Calculated properties

r²SCAN predicts that NaAu5Ga3 [No. 5] has a heat of formation of -0.2 eV per atom.
r²SCAN gives YZnAl [No. 186] a crystallographic density Dx of 4.87 g/cc, a signed distance to the hull of all other phases (positive above) of -14 meV per atom, a cohesive energy of 3.59 eV per atom and an electronic density of states at the Fermi level N(EF) of 0.15 per eV per atom.
r2SCAN+rVV10 predicts that Rb2PdSe2 [No. 71] (remark: without LO-TO splitting) has a highest Γ-point phonon frequency of 232 cm⁻¹.
r²SCAN gives NaMnFeAs2 [No. 119] a heat of formation of -0.4 eV per atom.